{"compound": "polar Pca2₁ HfO2 containing Y on 6.25% of cation sites together with compensating O-site vacancies on 1.56% of O sites", "system": "epitaxially strained to the (111) plane of the polar phase at +2% biaxial strain, in its own lowest-energy orientation, single Hf30Y2O63 SQS", "method": "HSE06 on r2SCAN+rVV10 geometries", "remark": "not checked against measurements", "calculated band gap (counting any defect levels) [eV]": 5.03}
{"compound": "amorphous In-Zn oxide (In:Zn = 1:5)", "system": "Zn atom (bonded to 4 O; 3.81 Å from the defect) at an O vacancy holding two H (charge +2; as one H on metal and a hydroxyl; the missing O was bonded to 2 In and 2 Zn; nearest metals Zn at 1.8 Å, In at 2.4 Å, In at 2.4 Å, Zn at 2.8 Å and Zn at 3.6 Å)", "method": "HSE06 on r2SCAN geometries", "remark": "such values missed their lab check; a learned potential made the glass", "⁶⁷Zn NMR quadrupolar coupling parameter C_Q [MHz]": 17.3}
{"compound": "amorphous In-Ga oxide (In:Ga = 1:5)", "system": "O atom (bonded to 1 In and 2 Ga at 1.82 to 2.04 Å), defect-free, quenched sample 3", "method": "r2SCAN with semicore states", "remark": "such values missed their lab check; a learned potential made the glass", "¹⁷O C_Q [MHz]": 4.66}
{"compound": "charge-compensated La-doped tetragonal Hf0.25Zr0.75O2 (P42/nmc) with La on 6.25% of cation sites and vacancies on 1.56% of O sites", "system": "no applied stress, one SQS realization with cell contents Zr23Hf7La2O63", "method": "r²SCAN", "remark": "not checked against measurements; the tetragonal cell has distorted in this method", "calculated band gap (counting any defect levels) [eV]": 4.40}
{"compound": "α-cristobalite SiO2(101) surface with 4.9 single silanol groups per nm²", "system": "band of the O-H stretch of hydrogen-bonded OH bonded to Si (one mode per cell) at the reacting site after the step O-MoCl3(OH)* + H2O → O-MoCl2(OH)2* + HCl (earlier: MoCl5 binds at O-H and loses Cl as HCl, then H2O replaces the grafted group's Cl with OH, releasing HCl), cell area 1.6 nm²", "method": "PBEsol", "remark": "the product may have lower forms", "average length of the bonds undergoing the stretching vibration [Å]": 0.992}
{"compound": "clean m-HfO2(-111)", "system": "N atom (in C2H6N; bonded to 2 C, and to Hf of the surface) of the adsorbed product of the step ZrCp(NMe2)3 → Zr(C5H5)(NMe2)2* + NMe2*, surface concentration Γ = 0.76 nm⁻²", "method": "HSE06 ΔSCF on r2SCAN+rVV10 geometries", "remark": "not checked against measurements; the product may have lower forms", "N 1s core-level shift (CLS) vs. gas-phase CpZr(NMe2)3 N bonded to 2 C and Zr, mean of 3 alike atoms [eV]": -0.66}
{"compound": "reaction Ru(cymene)(tmm)* + O* → Ru(cymene)* + CH2C(CH2)CH2O* on Ru(0001) precovered with 5.0 O per nm²", "system": "1.59 nm² cell, cymene: p-cymene, tmm: trimethylenemethane", "method": "harmonic transition-state theory on r2SCAN+rVV10//rev-vdW-DF2", "remark": "the same calculation in rev-vdW-DF2 missed its lab check on clean surfaces' barriers; a lower minimum lies just before the saddle; DFT didn't follow the whole path; may be too fast, as any rise to the separated fragments isn't counted", "log10 of the site-normalized forward rate constant in s⁻¹ at unit coverages, 200 °C": 11.7, "log10 of the site-normalized forward rate constant in s⁻¹ at unit coverages, 300 °C": 12.0, "log10 of the site-normalized forward rate constant in s⁻¹ at unit coverages, 400 °C": 12.2}
{"compound": "CH3C(CH)O adsorbed on Al/Cu-terminated η2-CuAl (001) (b < c < a axis convention)", "method": "rev-vdW-DF2", "Bader net charge Q_ads [e]": -1.61, "work function shift on adsorption at 1 adsorbate per 1.23 nm² [eV]": -0.28, "highest harmonic wavenumber of the adsorbate [1/cm]": 3055}
{"compound": "monoclinic ZrO2", "space_group": "P21/c", "system": "Ta on Zr's site next to interstitial H, charge -1, spin 1/2, about C1 symmetry, nucleus: O with 2 Zr at 2.03 to 2.16 Å and 1 Ta at 2.07 Å, 2.07 Å from the atom with the most spin", "method": "HSE06", "spin-up minus spin-down p occupation in the atom's PAW sphere [electrons]": -0.002}
{"compound": "amorphous In-Zn oxide (In:Zn = 1:2)", "system": "O atom (neighbours Zn at 1.99 Å (which has 4 O), In at 2.09 Å (5 O), In at 2.18 Å (6 O)), defect-free, quenched sample 1, 1 eV broadening, energy scale calibrated to ZnO's measured peak", "method": "LAK with a full core hole on r2SCAN geometries", "remark": "not checked against measurements; a learned potential made the glass", "peak absorption cross section at the oxygen K edge (1st peak out of 2) [Mb]": 0.91, "O K-edge absorption cross section at the 2nd of 2 peaks [Mb]": 0.76}
{"compound": "the reaction HCN* → CH* + N* on Si-terminated NbSi2(10-12) precovered with 3.9 Si per nm²", "system": "1.53 nm² cell", "method": "harmonic transition-state theory on r2SCAN+rVV10//rev-vdW-DF2", "remark": "the same calculation in rev-vdW-DF2 missed its lab check on clean surfaces' barriers; the search may have missed a lower arrangement of the layer", "log10 k_fwd (s⁻¹) at 200 °C": 1.8, "log10 k_fwd (s⁻¹) at 300 °C": 3.9, "log10 k_fwd (s⁻¹) at 400 °C": 5.3, "log10 of the reactive sticking coefficient at 300 °C": -0.1}
{"compound": "non-polar orthorhombic (Pbcn) HfO2 with Ti on 12.5% of the cation sites", "system": "clamped to the polar phase's (001) plane at -2% biaxial strain, in its own lowest orientation, one quasi-random Hf28Ti4O64 cell", "method": "HSE06 on r2SCAN+rVV10 geometries", "remark": "not checked against measurements", "total energy difference with respect to the Pca2_1 ferroelectric film [meV per formula unit]": -90.4}
{"compound": "pristine α-Al2O3(0001)", "system": "C atom (in C11H10Co2O5; bonded to H, C and 2 Co) of the adsorbed product of the step CCTBA → CO* + C11H10Co2O5* (CCTBA dissociates at its Co-C bond), surface concentration Γ = 0.73 nm⁻²", "method": "r2SCAN ΔSCF on r2SCAN+rVV10 geometries", "remark": "its lab check passed, but had no case like this; the product may have lower forms", "C 1s binding energy (referenced to the vacuum level of the adsorbate-free surface, calibrated to one measured line) [eV]": 289.04}
{"compound": "Ga2O3 (amorphous)", "system": "O atom (bonded to 3 Ga; 3.09 Å from the defect) at an O vacancy (charge +2; the missing O was bonded to 2 Ga; nearest metals Ga at 2.5 Å, Ga at 2.9 Å, Ga at 3.2 Å, Ga at 3.4 Å and Ga at 3.6 Å)", "method": "r²SCAN", "remark": "not checked against measurements; a learned potential made the glass; includes a lasting rearrangement of the glass; without the cell's charged background, about 0.2 eV higher per unit of positive charge; with the core hole its sign may differ", "initial-state O 1s core-level binding energy shift relative to the O average in the defect-free film [eV]": -0.40, "initial-state O 1s core-level shift (CLS) from the same atom's binding energy in the pristine structure [eV]": 0.22}
{"compound": "CH3* on Al/Ir-terminated IrAl(110) precovered with 7.8 Cl*/nm²", "system": "surface cell area 1.02 nm²", "method": "RPBE//rev-vdW-DF2", "remark": "the same calculation in rev-vdW-DF2 missed its lab check on clean surfaces; the layer rearranges into a higher form than its reference, and a lower one may exist", "ΔE_ads (negative for stable adsorption) [eV]": -0.41, "ΔΔE_ads vs. clean surface (positive = weaker binding) [eV]": 1.16}
{"compound": "gaseous GaH2(OiPr)", "system": "name: dihydrido(isopropoxo)gallium", "method": "G0W0@ωB97X-D3(BJ)//ωB97X-D3(BJ)", "BE of occupied level 1 (levels counted from the highest, degeneracies grouped) [eV]": 10.2}